According to r2SCAN+rVV10, Ba₉Zn₄N (space group #87) has a crystal elongation from the Wulff construction of 1.02, a degree of flatness of the equilibrium particle shape of 1, a relative area of the most exposed facet family in the Wulff construction of 20 %, a mean specific surface energy of the Wulff polyhedron of 0.51 J/m², an energy of formation for a particle 5 nanometres in size of -0.063 eV per atom and a degree of sphericity of the equilibrium crystal habit of 0.97.
According to HSE06, magnesium oxide has a calculated minimum direct band gap of 6.56 eV, a crystal density of 3.61 g/cc and an E_hull (compound itself excluded from the hull) of -1504 meV per atom. When it is measured, the band gap is 7.7 eV (rock salt) and the density is 3583 kg/m³, or 3.583 g/cm³ (periclase).
At the r2SCAN level, CeCo3B2 (space group P6/mmm) shows a calculated band gap of 0.00 eV. Experiment gives it a band gap of 0 eV (a metal, no gap).
According to r2SCAN, Tb₄SiSe₃ (space group #139) has a V/N of 24.4 A^3/atom.
According to r2SCAN, Ba₃Mo₂O₉ (011̄2) (space group #167) has an E_surf of 0.43 J/m².
At the r2SCAN level, L21 CeCu₂In (2 1 1) shows an E_surf of 1.19 J/m².
At the the study of a defect (r2SCAN, against HSE06's band edges) level, the calcium self-interstitial (Caᵢ) in CF-type monocalcium aluminate shows a defect formation enthalpy at mid-gap EF under the growth conditions most favourable to the defect of 7.51 eV and an interstitial E_f at EF = Eg/2 (elemental chemical potential) of 6.43 eV.
At the r2SCAN level, Ag₈Zn₄Sc₃NbF₂₈ (space group #1) shows a largest local moment of 0.90 Bohr magnetons and a magnetisation μ0M of 0.00 T.